{"compound": "PuCe2CaN4", "space_group": "Imma", "method": "DFT (r2SCAN)", "V/N [Å³/atom]": 15.9}
{"compound": "C7H6F2", "space_group": "P2_1/c", "method": "r2SCAN+rVV10", "V/N [Å³/atom]": 9.4}
{"compound": "Rb2SiSeS2", "space_group": "C2/m", "method": "r2SCAN+rVV10", "V/N [Å³/atom]": 30.1}
{"compound": "Y6GaSe4", "space_group": "Cmcm", "method": "r2SCAN+rVV10", "V/N [Å³/atom]": 24.9}
{"compound": "AuScSb2", "space_group": "P4/nmm", "method": "DFT (r2SCAN)", "V/N [Å³/atom]": 22.5}
{"compound": "Na2SrThF8", "space_group": "I-4m2", "method": "DFT (r2SCAN)", "V/N [Å³/atom]": 14.8}
{"compound": "Mn2FeTi3(PO4)6", "space_group": "R3", "method": "r2SCAN+U", "V/N [Å³/atom]": 12.4}
{"compound": "K2MgHgF6", "space_group": "Fm-3m", "method": "DFT (r2SCAN)", "V/N [Å³/atom]": 15.2}
{"compound": "Ir4Rh5Ta4", "space_group": "I4/m", "method": "DFT (r2SCAN)", "V/N [Å³/atom]": 15.0}
{"compound": "Fe4La2Sb5", "space_group": "Cm", "method": "DFT (r2SCAN)", "V/N [Å³/atom]": 23.3}
{"compound": "GaFe4V", "space_group": "Cmmm", "method": "DFT (r2SCAN)", "V/N [Å³/atom]": 12.3}
{"compound": "CaCu6Ga2", "space_group": "P4/mmm", "method": "DFT (r2SCAN)", "V/N [Å³/atom]": 14.8}
{"compound": "Sr2SiO4 (strontium orthosilicate)", "space_group": "P2_1/m", "method": "DFT (r2SCAN)", "V/N [Å³/atom]": 14.3}
{"compound": "MoMg2KF8", "space_group": "C2/m", "method": "r2SCAN+U", "V/N [Å³/atom]": 14.5}
{"compound": "La5C2I9", "space_group": "P-1", "method": "r2SCAN+rVV10", "V/N [Å³/atom]": 35.6}
{"compound": "AgFeLa3", "space_group": "C2/m", "method": "DFT (r2SCAN)", "V/N [Å³/atom]": 29.4}